First-principles data

At the r2SCAN level, tetragonal Ga3Nd5 (I4/mcm) (remark: 4f moments left out; the magnetic order is undecided) shows a largest site-resolved magnetic moment of 0.11 μ_B, a magnetisation μ0M of 0.06 T, a magnitude of the spin polarisation P at the Fermi energy of 6 % and an energy advantage of parallel spin alignment over the best alternative arrangement of 4 meV per magnetic atom. At the r2SCAN level, cubic TcV (Pm-3m) shows a shear modulus G of 137 GPa and a Young's modulus of elasticity of 352 GPa.